DFT results

r2SCAN+rVV10 gives tricarbonyl(1,3-cyclohexadiene)ruthenium adsorbed on α-cristobalite SiO2(101) with 2.4 OSiMe3 and 2.4 OH per nm² (molecularly adsorbed at 0.61 per nm²) (remark: not checked against measurements; distant slab atoms move, so it may depend on the cell's size; one of several forms of this termination) an E_ads (negative for stable adsorption) of -0.56 eV.